DFT results

We ran r²SCAN+rVV10 on an SnS-type monolayer of SnS (at +4% strain along the armchair axis with the other axis held, uniform polarization reversal at fixed lattice, at the transition state) (remark: not checked against measurements) and found that its length of the shortest Sn–S bond at the 5-coordinated Sn site is 2.54 Å and its longest Sn-S distance for 5-coordinate Sn is 3.37 Å.